Calculated properties

crystal & case & theory & remark & result \\
\hline
H-terminated Si(100)-(2×1) with one H per dimer atom & reaction Si-H* + InMe2(dmp) → Si-InMe(dmp)* + CH4 (ligand exchange on a hydrogen-ended surface; dmp = 3-dimethylaminopropyl), calculated in a cell of 1.18 square nanometers & rev-vdW-DF2//r2SCAN+rVV10 & not checked against measurements; includes a rearrangement after desorption & desorption energy of the gaseous product -0.11 eV \\
α-cristobalite SiO2(101) with 4.9 single silanols per nm² & etch step (*O)2SiF2 + HCl(g) + NH3(g) → (*O)SiClF2 + *OH + NH3(g) (HCl breaking the Si-O back bond, with NH3 as the proton's relay; once the site has reacted with 1 HF), 1.63 nm² cell & rev-vdW-DF2//r2SCAN+rVV10 & not checked against measurements; a better way to the gas may need less & desorption energy of the gaseous product 0.74 eV \\
m-ZrO₂(1̄11), clean surface & etch step *OH + *OH → *O + H2O(g) (H2O forming from OH and a neighbouring OH; once the site has reacted with 2 HF), simulation cell with a 1.33 nm² cross-section parallel to the surface & r2SCAN+rVV10 & not checked against measurements; a better way to the gas may need less & desorption energy of the gaseous product 1.84 eV \\
Ru(0001) with 4.0 I per nm² on its terrace & etch step *RuI + *I → RuI2(g) (the Ru is an adatom, and takes I from the terrace), 1.01 nm² cell & RPBE//r2SCAN+rVV10 & not checked against measurements; the open-shell product is less sure & desorption energy of the gaseous product (from its lowest adsorbed form found) 3.78 eV \\
Si₃N₄(0001) (beta phase) with surface concentrations of 6.0 × 10¹⁴ F/cm² and 6.0 × 10¹⁴ NH/cm² & etch step (*N)SiF3 + Cl(g) → *N• + SiClF3(g) (Cl• breaking the last Si-N back bond, from the Si side; once the site has reacted with 2 HF), simulation cell with a 1.50 nm² cross-section parallel to the surface & r2SCAN+rVV10 & not checked against measurements & desorption energy of the gaseous product 0.40 eV \\
MgCl₂(101̄4) & ligand transfer Cl* + Htfac → tfac* + HCl (tfac = trifluoroacetylacetonate), which hands tfac to a top Mg atom (originally bonded to 5 Cl), simulation cell with a 1.56 nm² cross-section parallel to the surface & rev-vdW-DF2//r2SCAN+rVV10 & not checked against measurements; includes a rearrangement after desorption & desorption energy of the gaseous product -0.22 eV \\
hydroxyl-covered α-phase Al₂O₃(11̄02), terminal OH 4.1 nm⁻², bridging OH 4.1 nm⁻² & etch step *Al + *OH + HI(g) → *Al-I + H2O(g) (HI turning OH into H2O), computational cell spanning 1.22 nm² in the surface plane & HSE06-D3(BJ)//r2SCAN+rVV10 & not checked against measurements; a better way to the gas may need less & desorption energy of the gaseous product 1.44 eV \\
4H-SiC(0001), with one OH on each top Si atom & reaction O-H* + SiH3(NiPr2) → O-SiH3* + HNiPr2 (first ligand exchange), 0.98 nm² cell & HSE06-D3(BJ)//r2SCAN+rVV10 & not checked against measurements; includes a rearrangement after desorption; on the hexagonally stacked one of this polytype's two terraces; the by-product is still bonded & desorption energy of the gaseous product -0.26 eV \\
bare bixbyite Y2O3(111) & etch step *OH + *OH → *O + H2O(g) (H2O forming from OH and a neighbouring OH; once the site has reacted with 2 HCl), 1.94 nm² cell & HSE06-D3(BJ)//r2SCAN+rVV10 & not checked against measurements; a better way to the gas may need less & desorption energy of the gaseous product 1.30 eV \\
Cl-covered GaN(0001) having three Cl atoms for each four uppermost Ga & etch step *GaCl2 + *N + HF(g) + HF(g) → *GaCl2-F + *N-H + HF(g), where F is shared with Ga and Ga (HF splitting its H-F bond over GaCl2 and N, with a second HF as the proton's relay), simulation cell with a 1.05 nm² cross-section parallel to the surface & rev-vdW-DF2//r2SCAN+rVV10 & not checked against measurements; a better way to the gas may need less; other bonds change too; the polar slab has an unscreened field; the product isn't quite the equation's & desorption energy of the gaseous product 0.09 eV \\
NiAl(110) at a terrace Br density of 1.1 per nm² & etch step *Ni + *Br → NiBr(g) (the Ni is an adatom, and takes Br from the terrace), simulation cell with a 0.92 nm² cross-section parallel to the surface & RPBE//r2SCAN+rVV10 & not checked against measurements; the open-shell product is less sure & desorption energy of the gaseous product 2.72 eV \\
adsorbate-free rutile GeO₂(110) & etch step *Ge + *OH + HCl(g) → *Ge-Cl + H2O(g) (HCl turning OH into H2O; once the site has reacted with 1 HCl), computational cell spanning 1.07 nm² in the surface plane & rev-vdW-DF2//r2SCAN+rVV10 & not checked against measurements; a better way to the gas may need less; sensitive to the slab's thickness & desorption energy of the gaseous product 2.01 eV \\
hydroxylated β-Ga₂O₃(010) with a terminal-OH coverage of 5.8 per nm² and a bridging-OH coverage of 5.8 per nm² & reaction O-Sn(NMe2)3* + H2O → O-Sn(NMe2)2(OH)* + HNMe2 (co-reactant's ligand exchange; following O-H* + Sn(NMe2)4 → O-Sn(NMe2)3* + HNMe2; the grafted Sn is bonded to one O and one OH of the surface), cell cross-section 1.37 nm² parallel to the surface & RPBE//r2SCAN+rVV10 & not checked against measurements; includes a rearrangement after desorption; the reference surface relaxed to a lower form & desorption energy of the gaseous product -1.26 eV \\
AlN (101̄0) surface, otherwise clean & reaction Ga(CH3)3(g) + NH2* → NH(Ga(CH3)2)* + CH4(g) (exchange with a surface group; the two bonds swap partners) at a surface Al atom, neighbouring N atom carrying H, lateral cell area 1.23 nm² & ωB97M-V//r2SCAN+rVV10 & not checked against measurements; includes a rearrangement after desorption; other bonds change too; the reference surface relaxed to a lower form; the surface rearranged as it relaxed & desorption energy of the gaseous product -0.33 eV \\
amorphous Ta₂O₅ with an OH coverage of 4.7 nm⁻² & etch step *Ta + *OH + HCl(g) → *Ta-Cl + H2O(g) (HCl turning OH into H2O), simulation cell with a 1.27 nm² cross-section parallel to the surface & rev-vdW-DF2//r2SCAN+rVV10 & not checked against measurements; a better way to the gas may need less; one patch of a glass that a learned potential made; the surface is metastable, as it has a lower form & desorption energy of the gaseous product 1.19 eV \\
Ge(111) with a full layer of H, one on each top Ge atom & etch step (*Ge)GeBr3 + Br(g) → *Ge• + GeBr4(g) (Br• breaking the last Ge-Ge back bond; once the site has reacted with 2 HBr), simulation cell with a 1.25 nm² cross-section parallel to the surface & RPBE//r2SCAN+rVV10 & not checked against measurements; its electronic state is in doubt & desorption energy of the gaseous product -0.32 eV \\
InN (101̄0) surface, otherwise clean & reaction Al(CH3)2* + H* → AlCH3* + CH4(g) (elimination from an adsorbed fragment; the group's CH3 leaves with the other site's H) at two bonded surface atoms (In-H and N-Al(CH3)2), cell cross-section 1.61 nm² parallel to the surface & RPBE//r2SCAN+rVV10 & not checked against measurements; the surface rearranged as it relaxed & desorption energy of the gaseous product -0.16 eV \\